[r2SCAN] CaLa2S3F2 (I4/mmm): magnetization M = 0.0 μ_B/atom